DFT results

Task: estimate the ωB97X-D3(BJ) result for the activated complex through which Nb(CH3O)5 and SiH2Cl2 exchange ligands in the gas phase to form Nb(CH3O)4Cl and SiH2ClOCH3 (2-step reaction in the singlet state, step 2).
Answer: r(Si–O) for the bond made in the reaction 1.81 angstrom and MBO of the Si–O bond that forms in the reaction 0.67

Q: What does DFT (r2SCAN) give for O-vacancy defect near the interface of an amorphous HfO2 film on amorphous Al2O3 (layer: amorphous Al2O3, distance from interface 2: 5.1 Å, bonded atoms: 3 Al, Fermi level: VBM of a-HfO2, reference: O2 molecules) (remark: one site in one model; not checked against measurements)?
A: The formation energy of the defect with charge q = 0 is 6.44 eV.

Q: What does LC-ωPBE-D3(BJ)/SMD//B3LYP-D4 with no outer waters give for the aqueous equilibrium [WO4]²⁻ + C6H8O7 ⇌ [WO2(C6H5O7)(OH)]²⁻ + H2O (ligand, in any protonation state: citrate) (remark: not checked against measurements, and ωB97M-V/SMD's mean absolute error on binding constants is 8.1 log units)?
A: The log_10 K (25 °C) is 19.6.

Q: What does DFT (r2SCAN) give for a copper interstitial defect (Cu_i) in ordered Hf0.5Zr0.5O2 [Pc] (ordered alloy, lowest-energy configuration along the migration path) (remark: a rival form or path lies close; the supercell may bias an open shell's anisotropy; not checked against measurements)?
A: The lowest diagonal component of the elastic dipole tensor in its principal axes, for charge state +2 and a Fermi level at the valence band edge (positive if it swells the crystal) is 10.2 eV, the intermediate principal double-force moment of the defect (elastic dipole, positive = expansive), charge +2, Fermi level at the top of the valence band is 10.9 eV and the largest principal value of the elastic dipole tensor in charge state +2 with the Fermi level at the VBM (positive for lattice expansion) is 22.6 eV.

Q: What does rev-vdW-DF2 on r2SCAN+rVV10 geometries give for one Ne atom in densified amorphous SiO2 (at one cell's lowest site, centred 3.02 Å from the nearest atom of the undisturbed glass, closest contacts Ne to O 3.03 Å and Ne to O 3.05 Å) (remark: not checked against measurements; the glass is a bond-switching model)?
A: The E_sol (vs. free gas, < 0 if bound) is -0.12 eV.

Task: estimate the r2SCAN+rVV10 on r2SCAN geometries result for the recoil ejection of H from the surface of initially clean asymmetric-dimer Si(100)-p(2×2) with HF added to a coverage of 1.7 × 10¹⁴ cm⁻² (1.18 nm² slab at 0 K, H launched along the outward normal from 0.07 Å below the top atom, 1 bond to substrate Si) (remark: the same calculation in r2SCAN missed its lab check on differences between elements' cohesive energies).
Answer: energy to remove a neutral H atom to infinity without relaxation 3.50 eV

Task: estimate the CCSD(T)//ωB97X-D3(BJ) result for the gas-phase dissociative electron attachment e⁻ + AlH(NMe2) → AlH + NMe2⁻ (remark: not checked against measurements).
Answer: thermochemical threshold Eth(0 K) 2.00 eV

Q: What does transition-state theory on optB88-vdW//r2SCAN+rVV10 give for the reaction HfCp2Cl2 → Hf(C5H5)2Cl* + Cl* (HfCp2Cl2 = dichlorobis(cyclopentadienyl)hafnium) at a full inhibitor layer of aniline (bound by aniline → C6H6N* + ½ H2; 2.0 per nm²), less one molecule per cell, on W (110), bare (1.48 nm² periodic slab, gas held at 10 Pa) (remark: not checked against measurements; with estimated vibrations)?
A: The Arrhenius activation energy of the reaction from the adsorbed state at 250 °C is 0.36 eV, the log10 of the surface reaction rate constant relative to the adsorbed state, k in s⁻¹, T = 250 °C is 9.6, the log10 kr (reverse reaction, kr in s⁻¹) at 250 °C is 8.0 and the log10 of the forward rate per site in s⁻¹ at 250 °C, ignoring the reverse reaction is 4.1.